Within DFT-PBEsol, HfO2 with vanadium on 12.5% of its cation sites and charge-compensating vacancies on 3.12% of its cation sites, in the polar orthorhombic Pca2_1 phase (stress-free, one quasi-random Hf27V4O64 cell, single domain, axis 1 the long one and 3 along the polarization as counted from fluorite) (remark: not checked against measurements) is found to have an elastic constant C44 of 69 GPa, an elastic constant C55 of 52 GPa and an elastic constant C66 of 87 GPa. polar orthorhombic (Pca21) ZrO2 ((101) film at +2% biaxial strain, single domain, axis 1 the long one and 3 along the polarization as counted from fluorite) was studied in DFT (LDA) (remark: not checked against measurements), where its elastic constant C44 equals 79 GPa, its elastic constant C55 equals 77 GPa and its elastic constant C66 equals 114 GPa.